Simulation summary

In experiments on Al2Cu (θ, I4/mcm), the density is 4.27 g/cm³. With GGA-PBEsol, we obtain for Al2Cu intermetallic (P4/mmm) an a of 4.086 Å, a length of lattice vector c of 2.849 Å, a theoretical density of 4.101 g/cm^3 and an average nearest-neighbor distance ⟨d_NN⟩ of 2.491 Å.